DFT results

Compound, Space group, Case, Functional, Result
HgSrS2, "R-3m, No. 166", -, DFT (r2SCAN), enthalpy of formation -1.30 eV atom⁻¹
Zn5SbO7F, "Cm, No. 8", start: HSE06, G0W0 from HSE06, lowest direct HSE06+G0W0 bandgap 4.10 eV; G0W0 offset of the lowest direct gap above the band gap (HSE06 starting point) 0.00 eV